First-principles data

Calculations on TaSbO5 in Pm, no. 6 (-1.6% biaxial strain parallel to (100)) with HSE06@PBE yield a calculated E_gap of 3.56 eV.
With HSE, we obtain for B2AsP in R3m, no. 160 a calculated E_gap of 1.81 eV.